Calculated properties

We ran r2SCAN on a free-standing 3.94 nm thick (0001) film of Ti (P63/mmc) (17 atomic layers) (remark: not checked against measurements; magnetic here, unlike the bulk, perhaps spuriously) and found that its energy per atom relative to the bulk crystal at 0 K is 0.108 eV atom⁻¹ and its energy relative to bulk, normalised to the nominal surface area (T = 0 K) is 1.98 J m⁻².